DFT results

| Compound | System | Theory | Remark | Ground-state Bader charge of Mo [e] | Bader charge of Mo with the core hole (hole charge included) [e] | Initial-state Mo 3d5/2 CLS range over like atoms (max − min) [eV] |
|---|---|---|---|---|---|---|
| Mo(110), with half a layer of O in threefold hollows (2×1) | surface Mo atom (bonded to O and 10 Mo, and to Cl of the adsorbate; 1.1 Å below the adsorbate-free surface's top heavy atom; one of 3 alike) beside the adsorbed product of the step HfCl4 → HfCl3* + Cl*, coverage 0.89 per nm² | r2SCAN on r2SCAN+rVV10 geometries | the product may have lower forms | 0.51 | 0.06 | 0.14 |